At the LAK on r2SCAN geometries level, ZnSe (F-43m) with Br replacing 3.12% of the Se atoms (6.9×10²⁰ cm⁻³) (periodic array of neutral dopants, at the undoped r2SCAN lattice, no spin-orbit coupling) (remark: the same calculation in HSE06 missed its lab check) shows a rise of the absorption edge (undoped host with as many electrons in rigid bands) of 1.198 eV, an optical effective mass (undoped host with as many electrons in rigid bands) of 0.399 m_e and a unscreened plasma energy (undoped host with as many electrons in rigid bands) of 1.54 eV. At the LAK on r2SCAN geometries level, P-4m2 GaAlAs2 with 6.8×10²⁰ Mg atoms/cm³ occupying 6.25% of the Ga positions (ordered alloy, periodic array of neutral dopants, at the undoped r2SCAN lattice, no spin-orbit coupling) (remark: the same calculation in HSE06 missed its lab check) shows a rise of the absorption edge (undoped host with as many holes in rigid bands) of 0.220 eV, an optical effective mass (undoped host with as many holes in rigid bands) of 0.498 m_e and a unscreened plasma energy (undoped host with as many holes in rigid bands) of 1.38 eV. According to LAK on r2SCAN geometries, MgZnO2 (Pmc21) with W on 3.12% of the Mg sites (6.6×10²⁰ cm⁻³) (ordered alloy, periodic array of neutral dopants, at the undoped r2SCAN lattice, site symmetry m, no spin-orbit coupling) (remark: the same calculation in HSE06 missed its lab check; another form is close in energy, and other methods may prefer it) has a rise of the absorption edge (undoped host with as many electrons in rigid bands) of 0.746 eV, an optical effective mass (undoped host with as many electrons in rigid bands) of 0.441 m_e and a unscreened plasma energy (undoped host with as many electrons in rigid bands) of 1.44 eV. According to DFT-r2SCAN, In2O3 (Ia-3) doped with antimony to 4.8×10²⁰ cm⁻³ (1.56% of the indium sites) (periodic array of neutral dopants, site beside 6 O, at the undoped r2SCAN lattice, no spin-orbit coupling) (remark: the same calculation in HSE06 missed its lab check) has a rise of the absorption edge (undoped host with as many electrons in rigid bands) of 1.221 eV, an optical effective mass (undoped host with as many electrons in rigid bands) of 0.389 m_e and a unscreened plasma energy (undoped host with as many electrons in rigid bands) of 1.84 eV. According to HSE06 on r2SCAN geometries, MgZnO2:Al (space group Pmc2₁) with Al substituting 6.25% of Mg, [Al_Mg] = 1.3×10²¹ cm⁻³ (ordered alloy, periodic array of neutral dopants, at the undoped r2SCAN lattice, no spin-orbit coupling) (remark: this method missed its lab check) has a rise of the absorption edge (undoped host with as many electrons in rigid bands) of 1.117 eV, an optical effective mass (undoped host with as many electrons in rigid bands) of 0.488 m_e and a unscreened plasma energy (undoped host with as many electrons in rigid bands) of 1.93 eV. According to LAK on r2SCAN geometries, ZnTe (F-43m) with a substitutional iodine concentration of 1.1×10²¹ cm⁻³ (6.25% of the tellurium sublattice) (periodic array of neutral dopants, at the undoped r2SCAN+rVV10 lattice, no spin-orbit coupling) (remark: the same calculation in HSE06 missed its lab check; the sampled k-points may miss some valleys) has a rise of the absorption edge (undoped host with as many electrons in jellium) of 0.624 eV, an optical effective mass (undoped host with as many electrons in jellium) of 0.290 m_e and a unscreened plasma energy (undoped host with as many electrons in jellium) of 2.30 eV.